DFT results

[r²SCAN] near-interface Fe_Ga plus H in an a-SiO₂/a-InGaZnO₄ stack, 2.6 Å into the a-InGaZnO₄ from interface 1 (remark: one site in one model; the glass itself may hold the carrier; includes a wider rearrangement of the stack; not checked against measurements): ε(+3/+1) − E_VBM, a-InGaZnO₄ = 0.24 eV
[TASK] an O vacancy with 2 N in place of 2 O beside it near the interface of amorphous Al2O3 on amorphous InGaZnO4, 2.4 Å into the amorphous InGaZnO4 from interface 1 (remark: one site in one model; the glass itself may hold the carrier; involves a charge at which two N have bonded as N2 or its anion; the defect moves or rebonds away from this site; includes a wider rearrangement of the stack; an unsure charge correction; the same calculation in HSE06 missed its lab check): ε(+6/+5) − E_VBM, a-InGaZnO₄ = 0.64 eV
[HSE] an O vacancy with 2 Al in place of 2 Hf beside it near the interface of amorphous HfO2 on amorphous InGaZnO4, 5.7 Å into the amorphous HfO2 from interface 1 (remark: one site in one model; a metastable level; the defect moves or rebonds away from this site; includes a wider rearrangement of the stack; this method missed its lab check): ε(+2/+1) − E_VBM, a-InGaZnO₄ = 2.24 eV